Computed values

[DFT (r2SCAN)] Hf6N (R-3), (01-12) surface: γ_surf = 2.25 J m-2
[DFT (r2SCAN)] ScIn2Te4 (Cmmm), H_i: binding energy (BE) of one additional H atom = -0.43 eV, ΔV_rel(H_i) = 9.3 Å^3, change in total cell magnetisation on addition of one hydrogen atom = 0.00 Bohr magnetons
[DFT (r2SCAN)] Zr3Te (I-4): G-modulus = 43 GPa, E-modulus = 113 GPa
[DFT (r2SCAN)] TiRh6Be5 (Cmmm): E_form = -0.72 eV per atom
[DFT (r2SCAN)] Cu3HfTa3O12 (P2/c): E_form = -2.49 eV per atom
[r²SCAN+rVV10] Sc5Ge4Se14 (C2/m): G-modulus = 15 GPa, E-modulus = 39 GPa
[hybrid DFT (HSE06)] ordered LiSrSb0.75As0.25 (Pmc21): calculated E_g = 1.35 eV
[DFT (r2SCAN)] TiTaPb (P4/nmm): mass per unit volume = 10.94 g/cc, cohesive energy E_c = 5.11 eV per atom, density of states at the Fermi energy = 1.024 per eV per atom
[DFT (r2SCAN)] PbHf2SiO8 (I-42m): E_form = -2.81 eV per atom
[DFT (r2SCAN)] TmAl2Ge2 (P63/mmc): E_form = -0.41 eV per atom
[DFT (r2SCAN)] Sc2ZrTaReOs3(111) surface (Pmm2): γ_surf = 2.75 J m-2
[DFT (r2SCAN)] HfNTe (R-3m): cell volume per atom = 20.9 Å^3/atom
[r²SCAN+U] NiHf(BO3)2 (P2/c): calculated lowest direct bandgap = 3.78 eV, calculated energy gap including spin-orbit interaction = 3.77 eV
[RPBE] MoPd2(0001) surface (P63/mmc): ΔE_H (RPBE) = 0.15 eV, OH adsorption energy using the revised PBE functional of Hammer, Hansen and Nørskov = 0.74 eV, RPBE adsorption energy difference ΔE_H − ΔE_OH = -0.59 eV
[DFT (r2SCAN)] Al13TiO7N9 (Pm): G-modulus = 104 GPa, E-modulus = 260 GPa
[hybrid DFT (HSE06)] InGa6Sb29 (P3m1): calculated E_g = 0.00 eV
[DFT (r2SCAN)] Ba3(AsO4)2 (barium arsenate) (R-3m), (0001) face: γ_surf = 0.51 J m-2
[DFT (r2SCAN)] AgPt2Se4(010) surface (P2/m): γ_surf = 0.61 J m-2
[r²SCAN+rVV10] RbNbO3 (Pm-3m), (211) surface: γ_surf = 0.76 J m-2
[DFT (r2SCAN)] Mo3Ni20B6(311) surface (Fm-3m), no spin: γ_surf = 2.71 J m-2
[r²SCANh] In14Ga13Sb2P27 (R3): calculated energy gap including spin-orbit interaction = 1.08 eV, mass per unit volume = 4.55 g/cc, E_compound − E_competing phases = 75 meV per atom
[r²SCAN+rVV10] Co8TaSe18(0001) surface (R-3m), no spin: γ_surf = 0.25 J m-2
[r²SCAN+rVV10] Ba2Sr2ZnTiSb2O12 (R-3): G-modulus = 87 GPa, E-modulus = 221 GPa
[DFT (r2SCAN)] Ir2SnTe (Pmmn): net spin moment = 0.00 μB/atom